DFT results

We ran r²SCAN molecular dynamics on one impact of a neutral 50 eV Ar atom on β-Si3N4(0001) with 6.0 NH2 and 6.0 NH per nm², after 6.0 exchanges per nm² of NH2 for Cl (incident along the normal, on a line that passes 0.08 Å from H 0.7 Å above the top and 0.49 Å from N 0.1 Å below the top, slab at 0 K, depths below the host's highest atom, negative above it) (remark: one trajectory, not a mean) and found that its depth of the projectile at t = 27.2 fs is -0.84 Å, its depth of the projectile at t = 27.7 fs is -0.79 Å, its depth of the projectile at t = 59.5 fs is 0.95 Å, its depth of the projectile at t = 132.9 fs is -0.12 Å, its depth of the projectile at t = 194.6 fs is -2.38 Å and its depth of the projectile at t = 236 fs is -4.23 Å.